compound & space group & theory & result \\
\hline
Ba$_8$Pd$_4$Sc$_3$O$_{18}$ & Pm-3m & r2SCAN & saturation magnetic polarisation J$_s$ 0.021 T; spin polarization at the Fermi level -88 % \\
La2Ag6Al3 & P-62m & r2SCAN & V/N 21.7 Å³/atom \\
V$_2$Mo$_3$Al & C2/m & r2SCAN & vanadium 3d density of states at the Fermi energy per eV per vanadium atom 1.05; molybdenum 4d density of states at the Fermi energy per eV per molybdenum atom 0.48; aluminum 3p density of states at the Fermi energy per eV per aluminum atom 0.26 \\
Y4PdAl & F-43m & r2SCAN & average Bader charge of Y 1.13 e; average Bader charge of Pd -2.57 e; average Bader charge of Al -1.70 e \\